{"formula": "MoVSe₄", "sg": "Pmma", "xc": "rVV10", "density of states within about 0.4 eV of the Fermi level [states/eV per atom]": 0.631, "shear modulus (Hill average) [GPa]": 24.43, "Young's modulus (Hill average) [GPa]": 62.49, "Poisson's ratio (Hill average)": 0.279}
{"formula": "HfPt₉Zn₂", "sg": "P4/mmm", "case": "neutral interstitial boron, 24-atom cell", "xc": "HISS", "density of states within about 0.4 eV of the Fermi level [states/eV per atom]": 0.367}
{"formula": "ScHf2ZrN4", "sg": "P2/m", "xc": "r2SCAN+SOC", "density of states within about 0.4 eV of the Fermi level [states/eV per atom]": 0.281}
{"formula": "Nb₁₄WFe", "sg": "P4/mmm", "case": "neutral niobium vacancy (site 5 of 5), 32-atom cell", "xc": "HSE06", "density of states within about 0.4 eV of the Fermi level [states/eV per atom]": 0.873, "spin polarisation near the Fermi level [%]": -2.02, "net spin moment of the cell [μB]": 1.661, "largest spin moment on one atom [μB]": 3.077}